When Ti4TaTe4 (I4/m) is calculated with r2SCAN, the mass per unit volume is 6.95 g cm⁻³, the energy relative to the most stable decomposition products is -18 meV atom⁻¹ and the atomization energy per atom is 4.72 eV/atom.
We ran r²SCAN+rVV10 on TlSe-type thallium indium diselenide and found that its mass per unit volume is 7.11 g cm⁻³, its energy relative to the most stable decomposition products is -41 meV atom⁻¹ and its atomization energy per atom is 3.27 eV/atom. Experimentally, it has a density of 7.18 g/cm³ (tetragonal, single crystal, 293 K).